Simulation summary

layered hexagonal aluminium nitride [P63/mmc] | HSE | formation energy: -1.40 eV atom⁻¹; vs experiment: AlN (hexagonal, P63mc): formation enthalpy -318 kJ/mol (298.15 K)
Hg2SO4 (dimercury sulfate) [C2] | HSE | ε_inf: 3.32 | lowest zone-center optical phonon frequency: 26 cm-1 | highest optical phonon frequency for q → 0 including the nonanalytic term: 1242 cm-1
La2GaAl2Sn [Imm2] | r²SCAN | formation energy: -0.71 eV atom⁻¹
half-Heusler ZrIrAs [F-43m] | r2SCAN+rVV10 | density ρ: 10.45 g/cc | E_hull (compound itself excluded from the hull): -18 meV atom⁻¹ | cohesive energy (E_coh): 6.59 eV atom⁻¹